First-principles data

DFT (LDA) run on fcc Pd, neutral interstitial H atom (Hᵢ), 27-atom cell (remark: doubtful) finished: DOS within ~0.4 eV of EF = 1.543 states/eV per atom
rSCAN run on trigonal CGeSi₂ (P3m1) finished: DOS within ~0.4 eV of EF = 0.130 states/eV per atom
WC run on monoclinic Al₉NbTa₂ (C2/m) finished: DOS within ~0.4 eV of EF = 0.162 states/eV per atom
PBE+D3(BJ) run on orthorhombic Mo₃S₈Ta (Pmm2), neutral interstitial O atom (Oᵢ), 24-atom cell finished: DOS within ~0.4 eV of EF = 0.218 states/eV per atom
DFT-r2SCAN run on trigonal HfN₂Zr (P3̄m1), Bi dopant on a Hf site (Bi_Hf), 1 in 8 finished: DOS within ~0.4 eV of EF = 0.243 states/eV per atom
DFT-PBEsol run on triclinic Pb₄Sb (P1̄) finished: DOS within ~0.4 eV of EF = 0.564 states/eV per atom
DFT-r2SCAN run on Mg6AgIn (P4/mmm), Mn substituting for Mg (next to 4 In and 8 Mg), 1 in 24 finished: DOS within ~0.4 eV of EF = 0.388 states/eV per atom, near-EF spin polarization = -4.24 %, total magnetic moment per cell = 4.114 μB, highest spin moment of any atom = 4.205 μB
revPBE run on rhombohedral C₂SiW (R3m) finished: DOS within ~0.4 eV of EF = 0.397 states/eV per atom